Simulation summary

At the ωB97M-V//ωB97X-D3(BJ) level, the gas-phase dissociation RhBr(CO)3 → RhBr(CO)2 + CO (remark: not checked against measurements) shows a bond dissociation energy (BDE) at 0 K of 1.33 eV.